Computed values

Q: What does r2SCAN+rVV10 give for the reaction Si-CH3 + NH3 → Si-NH2 + CH4 of one molecule with one Si-CH3 bond in OSG network (SiCOH) of composition Si$_{27}$C$_{18}$O$_{45}$H$_{54}$ with 1.5 silicon atoms per CH3 group (attack at the Si of one SiO3C1 unit, 1.83 Å bond picked for low final-state energy, leaving C attached to 3 H and 1 Si at 110°, 111° and 113° to this bond) (remark: this method missed its lab check on reaction energies; the glass is a bond-switching model)?
A: The free energy of reaction (each gas at 1 bar, with the by-product removed to the gas, 25 °C) is -0.79 eV, the free energy of reaction (each gas at 1 bar, with the by-product removed to the gas, 400 °C) is -0.75 eV and the free energy of reaction (each gas at 1 bar, with the by-product removed to the gas, 900 °C) is -0.70 eV.

Q: What does r2SCAN+rVV10 give for the reaction Si-C + H2O → Si-OH + H-C of one molecule with one Si-C bond in hydrogenated a-SiCN containing 39 atom % H (Si$_{36}$N$_{22}$C$_{28}$H$_{54}$ supercell) (at one 1.92 Å Si–C linkage selected for a low-energy saddle point, target Si bonded to 2 N and 2 C, leaving C to 1 H and 3 Si, with Si–C–X angles of 93°, 102° and 146°) (remark: this method missed its lab check on reaction energies; the glass is a bond-switching model)?
A: The free energy of reaction (each gas at 1 bar, 25 °C) is -0.51 eV, the free energy of reaction (each gas at 1 bar, 400 °C) is 0.10 eV and the free energy of reaction (each gas at 1 bar, 900 °C) is 0.87 eV.